Simulation summary

We ran BEEF-vdW on monoclinic Al$_{2}$Tl$_{4}$MgCa$_{2}$ [C2/m, #12] and found that its reflectance at 589 nm is 69.63 %, its refractive index at 589 nm is 2.462, its extinction coefficient at 589 nm is 4.522, its refractive index at 193 nm is 0.350 and its extinction coefficient at 193 nm is 1.717.